Formula	Space group	System	Functional	Largest local d moment surviving at long times in the paramagnet [Bohr magnetons]	Maximum instantaneous local moment of a d shell [Bohr magnetons]	Mass enhancement m*/m
ScIrCoGe	F-43m	at 5 GPa	PBEsol+DMFT	0.783	1.517	2.449
AgCo$_{3}$Cu$_{4}$	Cm, No. 8	-	PBEsol+DMFT	1.196	1.702	2.978